First-principles data

Gd3RbK2S6 (C2/m) by B1WC -> magnetic moment 1.75 μB per atom
InMnGaF6 (P312) by r2SCAN -> magnetic moment 0.56 μB per atom
CaRuO4 (I41/a), +1% biaxial strain parallel to (001), zero out-of-plane strain by HSE06 -> magnetic moment 0.00 μB per atom
cubic antiperovskite Fe3ZnC by WC -> magnetic moment 0.91 μB per atom
anti-ThCr2Si2-type Er2BiO2 by MGGAC -> magnetic moment 1.18 μB per atom
Ag2CoSnS4 (I-42m), +1.6% biaxial strain parallel to (100), zero out-of-plane strain by r2SCAN -> magnetic moment 0.00 μB per atom
BaIr (R-3m), at 6 GPa by PBEsol (remark: doubtful) -> magnetic moment 0.00 μB per atom
MgBeCu2F8 (P-1) by PBEsol -> magnetic moment 0.17 μB per atom